Compound & Space group & Case & Method & Remark & Result \\
\hline
ZrMoRu2P2(101) surface & No. 11 & - & PET-MAD, on structures that it relaxed and DFT didn't & on (101), nearest to P and Zr & co-adsorption energy of neighbouring N2 fragments from a machine-learning interatomic potential at its own optimised geometries -0.30 eV \\
WAl12 & No. 204 & - & r2SCAN meta-GGA & - & net magnetic moment μ 0.0 μB per atom \\
TiCoGa4Al & No. 123 & - & BEEF-vdW & - & net magnetic moment μ 0.0 μB per atom \\
PbPtS3 & No. 62 & - & a learned potential, on slabs that it relaxed and DFT didn't & - & area-weighted surface energy of the Wulff shape (MLIP-relaxed slabs, no DFT relaxation) 0.57 J/m^2; Wulff area fraction of the main facet family from slabs relaxed with a machine-learning potential but not with DFT 42 %; Wulff shape flatness (MLIP-relaxed slabs, no DFT relaxation) 1.45; elongation of the equilibrium crystal shape from slabs relaxed with a machine-learned potential rather than DFT 1.68; Wulff shape sphericity (MLIP-relaxed slabs, no DFT relaxation) 0.84 \\
Heusler Ni2MnSn & No. 225 & - & r2SCAN meta-GGA & - & crystal density 8.86 g/cm³; energy of cohesion 4.19 eV/atom; DOS at the Fermi level 0.50 per eV per atom \\
SrSbF5 & Pbcm & - & r2SCAN meta-GGA & - & formation energy -3.3 eV/atom \\
KBaScSi2O7 & No. 11 & - & r²SCAN with spin-orbit coupling, ΔSCF scaled to measurement & - & Pb²⁺ ¹S₀ → ³P₁ (A band) absorption energy 5.12 eV \\
La2NS & No. 166 & - & r2SCAN meta-GGA & - & mean atomic volume 22 A^3/atom \\
D022 VNi3(001) surface & No. 139 & without spin polarization & DFT (PBE) & - & E_surf 2.6 J/m^2 \\
YbPtZn & Pnma & - & r2SCAN meta-GGA & - & crystal density 12.57 g/cm³; ΔE vs. competing phases -59 meV per atom; energy of cohesion 4.04 eV/atom; DOS at the Fermi level 0.65 per eV per atom \\
Al3InAsSb3/AlGa3Sb4 heterostructure with a cation-first interface and +0% strain in AlGa3Sb4 & - & - & VASP (PBE) & positive if it keeps its carrier in the second material & ΔEv 0.278 eV; conduction band offset (CBO) -0.0462 eV \\
PaTe(210) surface & No. 221 & - & r²SCAN+rVV10 & - & E_vac − EF 3.6 eV \\